Calculated properties

formula	space group	functional	result
LiCdBO3	P-6	r2SCAN meta-GGA	average Bader volume of Li 3.0 Å3; average Bader volume of Cd 15.3 Å3; average Bader volume of B 1.6 Å3; average Bader volume of O 15.0 Å3
orthorhombic Ba2HoInSe5	Cmc2_1, orthorhombic	r2SCAN+rVV10	average Bader volume of Ba 26.9 Å3; average Bader volume of Ho 16.3 Å3; average Bader volume of In 19.9 Å3; average Bader volume of Se 35.2 Å3
monoclinic Ag3IrBr7	Cm, monoclinic	r2SCAN+rVV10	average Bader volume of Ag 21.9 Å3; average Bader volume of Ir 16.1 Å3; average Bader volume of Br 31.3 Å3
monoclinic RbEuPSe4	P2_1/m, monoclinic	r2SCAN+rVV10	average Bader volume of Rb 28.7 Å3; average Bader volume of Eu 20.8 Å3; average Bader volume of P 14.4 Å3; average Bader volume of Se 35.6 Å3
Y3CuAl3	C2/m	r2SCAN meta-GGA	average Bader volume of Y 18.1 Å3; average Bader volume of Cu 25.3 Å3; average Bader volume of Al 26.7 Å3
rhombohedral Ti2NbFe9	R-3m, rhombohedral	r2SCAN meta-GGA	average Bader volume of Ti 10.8 Å3; average Bader volume of Nb 15.8 Å3; average Bader volume of Fe 13.4 Å3
Tl3VSe4	I-43m	r2SCAN+rVV10	average Bader volume of Tl 29.4 Å3; average Bader volume of V 10.8 Å3; average Bader volume of Se 33.0 Å3
orthorhombic TiCrSi2	Pbam, orthorhombic	r2SCAN meta-GGA	average Bader volume of Ti 10.0 Å3; average Bader volume of Cr 11.1 Å3; average Bader volume of Si 16.1 Å3
monoclinic SrY5Se6	C2/m, monoclinic	r2SCAN+rVV10	average Bader volume of Sr 17.7 Å3; average Bader volume of Y 16.3 Å3; average Bader volume of Se 32.3 Å3
cubic LaN	F-43m, cubic	r2SCAN meta-GGA	average Bader volume of La 23.8 Å3; average Bader volume of N 20.2 Å3
monoclinic SrSnBr4	C2/m, monoclinic	r2SCAN+rVV10	average Bader volume of Sr 19.6 Å3; average Bader volume of Sn 24.0 Å3; average Bader volume of Br 41.3 Å3
monoclinic Mg(HSeO3)2	P2_1/c, monoclinic	r2SCAN meta-GGA	average Bader volume of Mg 4.7 Å3; average Bader volume of H 1.5 Å3; average Bader volume of Se 15.5 Å3; average Bader volume of O 15.7 Å3
rhombohedral CaHf4S8	R-3m, rhombohedral	r2SCAN meta-GGA	average Bader volume of Ca 13.5 Å3; average Bader volume of Hf 12.5 Å3; average Bader volume of S 29.4 Å3
Cs3LaPu2S6	C2/m	r2SCAN+rVV10	average Bader volume of Cs 36.8 Å3; average Bader volume of La 21.5 Å3; average Bader volume of Pu 21.1 Å3; average Bader volume of S 32.8 Å3
cubic Mn2NbSi	Fm-3m, cubic	r2SCAN meta-GGA	average Bader volume of Mn 12.1 Å3; average Bader volume of Nb 14.9 Å3; average Bader volume of Si 17.1 Å3
Mg12Zn6Ga	R-3	r2SCAN meta-GGA	average Bader volume of Mg 8.3 Å3; average Bader volume of Zn 34.7 Å3; average Bader volume of Ga 48.5 Å3
monoclinic SnHBr3	P2_1/c, monoclinic	r2SCAN+rVV10	average Bader volume of Sn 25.2 Å3; average Bader volume of H 5.3 Å3; average Bader volume of Br 37.7 Å3
Ca3EuN2I2	Pm	r2SCAN meta-GGA	average Bader volume of Ca 13.9 Å3; average Bader volume of Eu 20.4 Å3; average Bader volume of N 22.2 Å3; average Bader volume of I 40.2 Å3
tetragonal YPd7Bi2	I4/mmm, tetragonal	r2SCAN meta-GGA	average Bader volume of Y 13.0 Å3; average Bader volume of Pd 19.3 Å3; average Bader volume of Bi 22.6 Å3
Tl2NpGeS4	P2/m	r2SCAN+rVV10	average Bader volume of Tl 29.3 Å3; average Bader volume of Np 19.2 Å3; average Bader volume of Ge 17.0 Å3; average Bader volume of S 26.6 Å3
Pd2VTe3	P21/m	r2SCAN+rVV10	average Bader volume of Pd 18.7 Å3; average Bader volume of V 11.2 Å3; average Bader volume of Te 31.3 Å3
orthorhombic Tb4Zn5Ge6	Cmc2_1, orthorhombic	r2SCAN meta-GGA	average Bader volume of Tb 17.9 Å3; average Bader volume of Zn 15.9 Å3; average Bader volume of Ge 25.7 Å3
hexagonal La3Ni2PdSn3	P-62m, hexagonal	r2SCAN meta-GGA	average Bader volume of La 22.5 Å3; average Bader volume of Ni 20.0 Å3; average Bader volume of Pd 21.1 Å3; average Bader volume of Sn 25.6 Å3
triclinic C11H14Cl2F4N2OOs	P-1, triclinic	r2SCAN+rVV10	average Bader volume of N 10.9 Å3; average Bader volume of H 4.6 Å3; average Bader volume of Os 12.4 Å3; average Bader volume of C 10.0 Å3; average Bader volume of O 20.6 Å3; average Bader volume of Cl 29.6 Å3